Simulation summary

Q: What does r2SCAN give for CrNiPt2 (space group P4/mmm)?
A: The resistivity–mean free path product along the worst axis is 8.74 ×10⁻¹⁶ Ω m² and the spin polarisation of the current is 23 %.

Task: estimate the HSE06 result for PuBr3-type AmBr3.
Answer: computed smallest direct gap 1.75 eV

Q: What does r²SCAN shifted to the HSE06 gap give for YSiO2N (space group Cmcm)?
A: The direct absorption edge (α = 1 μm⁻¹) is 6.20 eV, the computed absorption onset relative to the band gap is 0.62 eV, the direct absorption edge (α = 10 μm⁻¹) is 6.62 eV, the 589 nm absorption coefficient due to k-conserving transitions is 0.00 per μm and the maximum theoretical PV efficiency for a 0.5-micrometer-thick absorber (direct absorption only) is 0.0 %.

Task: estimate the r2SCAN result for Zr6GeTe2 (space group P-62m).
Answer: interband part of Im ε(ω) at a photon energy of 3 eV 13 and interband part of Im ε(ω) at a photon energy of 5 eV 9.1

Task: estimate the r2SCAN result for RuMgY2C (space group P4/mmm) (remark: metallic, and in good metals electrons carry most of the heat).
Answer: Pugh's ratio B/G 1.64, longitudinal sound velocity 6.02 km s⁻¹, speed of sound (transverse waves) 3.49 km s⁻¹, Debye velocity 3.87 km s⁻¹, Debye characteristic temperature 425 K and minimum lattice thermal conductivity 0.99 W/(m·K)

Task: estimate the r2SCAN result for Sn8IrCa4 (space group Pmm2).
Answer: resistivity–mean free path product along the worst axis 57.1 ×10⁻¹⁶ Ω m²

Q: What does r²SCAN+U give for UMgTlBr6 (space group P-31c)?
A: The formation enthalpy is -1.6 eV atom⁻¹.

Q: What does r2SCAN give for Sc2Rh4InGa (space group P4/mmm)?
A: The average interband dielectric loss factor ε″ over the 800–2500 nm band is 39.

Task: estimate the r2SCAN result for CrSr3Sb2O9 (space group P-3m1).
Answer: ⟨μ_spin(Cr)⟩ including induced moments 3.52 μ_B

Q: What does r²SCAN+rVV10 give for C13H14N4O5 (space group P-1)?
A: The nearest-neighbour bond length d(H–N) is 1.04 Å, the nearest-neighbour bond length d(C–H) is 1.08 Å, the nearest-neighbour bond length d(O–N) is 1.23 Å, the nearest-neighbour bond length d(C–O) is 1.25 Å and the nearest-neighbour bond length d(C–N) is 1.34 Å.

Task: estimate the r2SCAN result for GaPd2Sr2 (space group C2/c).
Answer: V/N 24 A^3/atom

Q: What does r2SCAN give for Al2Ir3Sc (space group P4/mmm)?
A: The volume-specific absorption cross-section σ_abs/V of a small sphere in H₂O (400–700 nm) is 15 μm²/μm³ and the volume-specific absorption cross-section σ_abs/V of a small sphere in H₂O (700–1350 nm) is 5.8 μm²/μm³.

Q: What does r²SCAN+U give for SnGa2FeO6 (space group P1)?
A: The Sn 5s electron count per atom (filled states) is 0.6, the Sn 5s-band center vs. VBM (occupied states) is -8.22 eV, the Sn 5p electron count per atom (filled states) is 0.9, the Sn 5p-band center vs. VBM (occupied states) is -5.71 eV, the O 2p electron count per atom (filled states) is 5.0 and the O 2p-band center vs. VBM (occupied states) is -4.39 eV.

Task: estimate the r2SCAN result for ω-Zr (space group P6/mmm).
Answer: interband part of Im ε(ω) at a photon energy of 3 eV 19 and interband part of Im ε(ω) at a photon energy of 5 eV 7.5

Task: estimate the r2SCAN result for Be5Rh3 (space group Cmmm).
Answer: interband part of Im ε(ω) at a photon energy of 0.5 eV 22, interband part of Im ε(ω) at a photon energy of 0.75 eV 29, interband part of Im ε(ω) at a photon energy of 1 eV 27, interband part of Im ε(ω) at a photon energy of 1.25 eV 30, interband part of Im ε(ω) at a photon energy of 1.5 eV 30 and interband part of Im ε(ω) at a photon energy of 2 eV 21

Q: What does r2SCAN give for Ga5Ir2Sr (space group Immm)?
A: The elastic modulus c11 is 92.7 GPa, the elastic modulus c12 is 59.7 GPa, the elastic modulus c13 is 40.9 GPa, the elastic modulus c22 is 122 GPa, the elastic modulus c23 is 58.3 GPa and the elastic modulus c33 is 132 GPa.